Calculated properties

crystal & space group & system & functional & remark & result \\
\hline
WNb2VO8 & Pm & - & LDA & - & density of states within about 0.4 eV of the Fermi level 0.487 states/eV per atom; spin polarisation near the Fermi level 18.49 %; largest spin moment on one atom 1.398 μB \\
Ga$_{6}$P$_{2}$As$_{3}$Sb & P3m1 & in the unit cell of In$_{6}$P$_{2}$As$_{3}$Sb & LDA & - & density of states within about 0.4 eV of the Fermi level 0.434 states/eV per atom \\
NbW2MoSe8 & Imm2 & +2.25% biaxial strain in the (010) plane & r2SCAN & doubtful & density of states within about 0.4 eV of the Fermi level 0.256 states/eV per atom \\
Ga$_{2}$Al$_{4}$N$_{3}$Sb$_{3}$ & P3m1 & at a pressure of 0.5 GPa & r2SCAN+rVV10 & - & density of states within about 0.4 eV of the Fermi level 0.265 states/eV per atom \\
Zr10SiAsSb6 & P-31m & +2% uniaxial strain along [0001] & r2SCAN & - & density of states within about 0.4 eV of the Fermi level 0.495 states/eV per atom; energy relative to the unstrained cell 4.049 meV/atom; uniaxial stress, positive in tension 2.899 GPa \\
ZrCo6Ge6 & P6/mmm & +6.75% shear strain between [0001] and [1-100] & PBEsol & - & density of states within about 0.4 eV of the Fermi level 0.786 states/eV per atom \\
Ta$_{2}$WSi$_{3}$C$_{6}$ & P3m1 & - & PBE & - & density of states within about 0.4 eV of the Fermi level 0.349 states/eV per atom \\
V2WMoTe8 & P3m1 & - & PBE & - & density of states within about 0.4 eV of the Fermi level 0.333 states/eV per atom; spin polarisation near the Fermi level -16.56 %; largest spin moment on one atom 0.792 μB \\
Ta3Mo3Al2C4 & P3m1 & - & PBE & - & density of states within about 0.4 eV of the Fermi level 0.428 states/eV per atom \\
Nb2TiVO8 & Cm & -0.8% biaxial strain in the (001) plane & PBE & - & density of states within about 0.4 eV of the Fermi level 0.372 states/eV per atom; spin polarisation near the Fermi level 66.07 %; largest spin moment on one atom 1.635 μB \\
MoFe2Al & I4/mmm & - & LDA & - & density of states within about 0.4 eV of the Fermi level 0.870 states/eV per atom; largest spin moment on one atom 0.725 μB \\
Ti$_{2}$NbVO$_{8}$ & Immm & -1.6% equibiaxial strain in (010) & PBEsol & - & density of states within about 0.4 eV of the Fermi level 0.361 states/eV per atom; spin polarisation near the Fermi level 69.16 %; largest spin moment on one atom 1.144 μB; energy relative to the unstrained cell 10.61 meV/atom; mean in-plane stress, positive in tension -10.22 GPa \\
AuCuSn2 & P3m1 & - & optB88-vdW & - & density of states within about 0.4 eV of the Fermi level 0.338 states/eV per atom \\
Au$_{3}$Cu$_{5}$Sb$_{8}$ & P-3m1 & +2% biaxial strain parallel to (0001), zero out-of-plane strain & PBEsol & - & density of states within about 0.4 eV of the Fermi level 0.436 states/eV per atom; energy relative to the unstrained cell 10.20 meV/atom; mean in-plane stress, positive in tension 3.965 GPa \\
Nb5Co11 & P4mm & - & PBEsol & - & density of states within about 0.4 eV of the Fermi level 1.124 states/eV per atom; spin polarisation near the Fermi level -13.60 %; largest spin moment on one atom 0.800 μB \\
Chevrel phase Mo$_{6}$CaS$_{8}$ & - & uniaxially strained by -0.8% along [0001] & revPBE & doubtful & density of states within about 0.4 eV of the Fermi level 0.457 states/eV per atom \\
Li$_{3}$FeN$_{2}$ & Ibam & at a pressure of 12 GPa & PBEsol & - & density of states within about 0.4 eV of the Fermi level 0.392 states/eV per atom; spin polarisation near the Fermi level -18.00 %; largest spin moment on one atom 0.307 μB \\
MgCd3Cu2O6 & P3m1 & - & rSCAN & - & density of states within about 0.4 eV of the Fermi level 0.278 states/eV per atom \\
Cu$_{2}$NiSnS$_{4}$ & Fmm2 & - & WC & - & density of states within about 0.4 eV of the Fermi level 0.602 states/eV per atom \\
TiCrAlC & P3m1 & - & BLYP & - & density of states within about 0.4 eV of the Fermi level 0.636 states/eV per atom \\
Mn2GaAlSn2 & P4mm & spins alternating (110) planes & LAK & - & density of states within about 0.4 eV of the Fermi level 0.474 states/eV per atom; largest spin moment on one atom 3.360 μB \\
Ti$_{2}$CN & Pmmm & Pmmm site ordering & AM05 & - & density of states within about 0.4 eV of the Fermi level 0.322 states/eV per atom \\
RuPtCu2Al8 & C2 & - & PBEsol & - & density of states within about 0.4 eV of the Fermi level 0.452 states/eV per atom \\
W$_{3}$NbSi$_{8}$ & P2/m & - & PBEsol & - & density of states within about 0.4 eV of the Fermi level 0.228 states/eV per atom \\
Ta3Nb5C8 & P3m1 & on the lattice of Ta3Nb5N8 & PBE & - & density of states within about 0.4 eV of the Fermi level 0.698 states/eV per atom \\
AuAg$_{9}$In$_{2}$ & Cmmm & uniaxially strained by +0.8% along [100] & r2SCAN+rVV10 & - & density of states within about 0.4 eV of the Fermi level 0.281 states/eV per atom \\
Ti3MoAl8 & Amm2 & +1.5% uniaxial strain along [100] & PBEsol & - & density of states within about 0.4 eV of the Fermi level 0.569 states/eV per atom; energy relative to the unstrained cell 1.571 meV/atom; uniaxial stress, positive in tension 2.351 GPa \\
LiFeAs & P4/nmm & magnetic ordering: ferromagnetic & PBEsol & - & density of states within about 0.4 eV of the Fermi level 0.634 states/eV per atom; spin polarisation near the Fermi level -25.75 %; largest spin moment on one atom 0.316 μB \\
Cr$_{3}$P & I-4 & +0.5% equibiaxial strain in (001) & LDA & doubtful: the average over energy may be far from the value at the Fermi level itself, and can even change the other way & density of states within about 0.4 eV of the Fermi level 1.024 states/eV per atom \\
NbRu$_{2}$IrO$_{8}$ & Imm2 & at a pressure of 5 GPa & PBE & - & density of states within about 0.4 eV of the Fermi level 0.482 states/eV per atom \\
NbSi5C3Ge3 & P3m1 & - & GFN1-xTB (tight binding) & - & density of states within about 0.4 eV of the Fermi level 0.536 states/eV per atom \\
SiWO$_{5}$ & Pmmm & at a pressure of 8 GPa & r2SCAN & - & density of states within about 0.4 eV of the Fermi level 0.225 states/eV per atom \\